First-principles data

Formula	Space group	System	Method	Result
tetragonal C1 Ga2 Ti6	P4/mmm, tetragonal	-	r2SCAN	cell parameter a 4.127 Å; lattice parameter c 7.979 Å; mass density 5.359 g/cm3; average distance from each atom to its closest neighbor 2.413 Å; minimum first-shell distance around C 2.064 Å; d_max from C to its first coordination shell 2.113 Å
orthorhombic Ge2 Hf1 O8 Sn1	Cmm2, orthorhombic	-	r2SCAN	cell parameter a 6.487 Å; lattice constant b 6.533 Å; lattice parameter c 6.112 Å; mass density 7.314 g/cm3; average distance from each atom to its closest neighbor 1.924 Å
orthorhombic Mo2 N2 Ru1 Ti1	Imm2, orthorhombic	-	r2SCAN	cell parameter a 4.207 Å; lattice constant b 4.211 Å; lattice parameter c 7.948 Å; mass density 8.699 g/cm3; average distance from each atom to its closest neighbor 2.072 Å
InGaSb2	Cm	-	r2SCAN	cell parameter a 16.63 Å; lattice constant b 4.472 Å; lattice parameter c 7.755 Å; mass density 5.561 g/cm3; average distance from each atom to its closest neighbor 2.707 Å; conventional unit cell angle β 117.5 deg
In2PSb	R3m	at 1.5 GPa	r2SCAN	cell parameter a 4.362 Å; lattice parameter c 21.50 Å; mass density 5.377 g/cm3; average distance from each atom to its closest neighbor 2.611 Å; minimum first-shell distance around Sb 2.743 Å; d_max from Sb to its first coordination shell 2.805 Å
orthorhombic Co1 Mn1 Ru1 Sn1	Pmmm, orthorhombic	-	PBEsol	cell parameter a 3.134 Å; lattice constant b 4.180 Å; lattice parameter c 4.239 Å; mass density 9.978 g/cm3; average distance from each atom to its closest neighbor 2.612 Å
rhombohedral Al1 In1 N2	R3m, rhombohedral	(101̄0) biaxial strain, ε = -0.8%	r2SCAN	cell parameter a 3.311 Å; lattice parameter c 16.29 Å; mass density 5.509 g/cm3; average distance from each atom to its closest neighbor 1.941 Å; minimum first-shell distance around N 1.845 Å; d_max from N to its first coordination shell 2.169 Å
Ti4AuAg	P4/mmm	-	PBEsol	cell parameter a 2.950 Å; lattice parameter c 11.45 Å; mass density 8.275 g/cm3; average distance from each atom to its closest neighbor 2.804 Å
hexagonal As1 C1 Ti2	P6₃/mmc, hexagonal	-	r2SCAN	cell parameter a 3.202 Å; lattice parameter c 11.94 Å; mass density 5.720 g/cm3; average distance from each atom to its closest neighbor 2.281 Å
tetragonal Li1 Mg1 Rb1 Se2	I4̄m2, tetragonal	-	r2SCAN	cell parameter a 4.296 Å; lattice parameter c 14.23 Å; mass density 3.473 g/cm3; average distance from each atom to its closest neighbor 2.807 Å; mean Mg–neighbor distance (4 nearest neighbors) 2.583 Å
triclinic Au1 Cu1 Pd1 Sn1	P1̄, triclinic	-	PBEsol	cell parameter a 3.886 Å; lattice constant b 3.931 Å; lattice parameter c 4.176 Å; mass density 12.64 g/cm3; average distance from each atom to its closest neighbor 2.760 Å; mean Sn–neighbor distance (12 nearest neighbors) 2.828 Å
trigonal As1 Ge1 K1	P3m1, trigonal	-	r2SCAN	cell parameter a 3.896 Å; lattice parameter c 6.224 Å; mass density 3.788 g/cm3; average distance from each atom to its closest neighbor 2.803 Å